Q: What does r2SCAN meta-GGA give for monoclinic NiCo2IrSe8 in No. 10?
A: The shortest Co–Se bond length is 2.44 Å, the smallest selenium–selenium separation d_min is 2.45 Å, the shortest Ir–Se bond length is 2.49 Å and the shortest Ni–Se bond length is 2.49 Å.

Task: estimate the r²SCAN+rVV10 result for monoclinic ErI2Br in No. 12.
Answer: shortest Er–Br bond length 2.77 Å and shortest Er–I bond length 2.99 Å

Q: What does r2SCAN meta-GGA give for Pd2CuAu6 in C2/m?
A: The smallest gold–gold separation d_min is 2.75 Å, the shortest Cu–Au bond length is 2.77 Å and the shortest Pd–Au bond length is 2.77 Å.

Q: What does r²SCAN+U give for monoclinic Ce4U2O11 in No. 5?
A: The shortest U–O bond length is 2.22 Å and the shortest Ce–O bond length is 2.30 Å.

Task: estimate the r2SCAN meta-GGA result for tetragonal Hf5Fe4Zn in No. 123.
Answer: shortest Hf–Fe bond length 2.69 Å and shortest Hf–Zn bond length 2.85 Å

Q: What does r2SCAN meta-GGA give for tetragonal YAu2Ga2 in No. 139?
A: The smallest gallium–gallium separation d_min is 2.40 Å, the shortest Au–Ga bond length is 2.57 Å and the shortest Y–Ga bond length is 3.33 Å.

Q: What does r²SCAN+rVV10 give for Li2Pb3Br8 in C2/m?
A: The shortest Li–Br bond length is 2.52 Å and the shortest Pb–Br bond length is 2.97 Å.

Q: What does r2SCAN meta-GGA give for orthorhombic Ca2Zn2Si3 in No. 63?
A: The smallest silicon–silicon separation d_min is 2.33 Å, the shortest Zn–Si bond length is 2.47 Å and the shortest Ca–Si bond length is 3.05 Å.

Q: What does r2SCAN meta-GGA give for orthorhombic LaNiCu2Ga in No. 44?
A: The shortest Ni–Ga bond length is 2.41 Å, the shortest Ni–Cu bond length is 2.44 Å and the shortest La–Ni bond length is 3.11 Å.

Task: estimate the r2SCAN meta-GGA result for rhombohedral La4MgIn2 in No. 166.
Answer: shortest La–In bond length 3.26 Å and shortest La–Mg bond length 3.48 Å

Task: estimate the r2SCAN meta-GGA result for YRh2GaSi in P4/nmm.
Answer: shortest Rh–Si bond length 2.34 Å, shortest Rh–Ga bond length 2.52 Å and shortest Y–Rh bond length 3.08 Å

Q: What does r2SCAN meta-GGA give for orthorhombic Rb2AgCuF8 in No. 71?
A: The shortest Cu–F bond length is 1.76 Å, the shortest Ag–F bond length is 1.91 Å and the shortest Rb–F bond length is 2.84 Å.

Q: What does r2SCAN meta-GGA give for Sc4NiRu2 in R-3m?
A: The shortest Sc–Ru bond length is 2.70 Å and the shortest Sc–Ni bond length is 2.76 Å.

Q: What does r2SCAN meta-GGA give for orthorhombic Sc3CS2 in No. 71?
A: The shortest Sc–C bond length is 2.31 Å and the shortest Sc–S bond length is 2.55 Å.

Q: What does r2SCAN meta-GGA give for monoclinic CeAc2UO8 in No. 10?
A: The shortest U–O bond length is 2.07 Å, the shortest Ce–O bond length is 2.18 Å and the shortest Ac–O bond length is 2.50 Å.

Q: What does r²SCAN+U give for tetragonal RaYCuFeO5 in No. 99?
A: The shortest Fe–O bond length is 1.85 Å, the shortest Cu–O bond length is 1.95 Å, the shortest Y–O bond length is 2.38 Å and the shortest Ra–O bond length is 2.78 Å.